First-principles data

formula	space group	functional	result
LaAgPb	P63mc	hybrid DFT (HSE06)	volume 27.6 Å^3/atom
Cu2CdSiTe4	Ama2	DFT (r2SCAN)	volume 28.1 Å^3/atom
CdLaCsCl₆	P312, No. 149	hybrid DFT (HSE06)	theoretical density 2.919 g/cm³; mean nearest-neighbour (NN) spacing 2.773 Å; unit-cell edge length a 7.155 Å; lattice parameter c 7.658 Å; avg. NN distance at the La site (6 neighbors) 2.796 Å
Tl3ErV2O8	P-3m1	DFT (PBEsol)	single-crystal elastic constant C44 12.17 GPa; max. atomic spin moment m_s 2.884 μ_B; ν_VRH 0.327; longitudinal wave velocity of the polycrystalline aggregate 3.349 km/s; transverse elastic wave velocity in the polycrystal 1.700 km/s; Debye temperature from elastic wave velocities 222.9 K